Simulation summary

Within ωB97M-V//ωB97X-D3(BJ), gaseous AlMe(OPh) (name: methyl(phenoxo)aluminium) (remark: not checked against measurements) is found to have an electron affinity (adiabatic) of 1.52 eV.
gaseous Se(NHMe)2 (name: bis(methylamido)selenium) was studied in B2GP-PLYP-D3(BJ)//ωB97X-D3(BJ) (remark: not checked against measurements; the ion is at best metastable), where its adiabatic electron affinity EA_ad (anion fragments into a weakly bound complex) equals -0.26 eV and its anion VDE (anion is a weakly bound complex of fragments) equals 2.04 eV.
Within ωB97M-V//ωB97X-D3(BJ), gaseous Zr(NEtMe)4 (name: tetrakis(ethylmethylamido)zirconium (TEMAZ)) (remark: not checked against measurements; more diffuse functions might bind the anion more; the ion is at best metastable) is found to have an electron affinity (adiabatic) of -0.32 eV and a vertical detachment energy of the anion of 0.19 eV.
Within r2SCAN-D4//ωB97X-D3(BJ), gaseous La(iPrCp)2 (name: bis(isopropylcyclopentadienyl)lanthanum) (remark: not checked against measurements; a ground state's spin is unsure) is found to have an electron affinity (adiabatic) of 0.50 eV and a vertical detachment energy of the anion of 0.48 eV.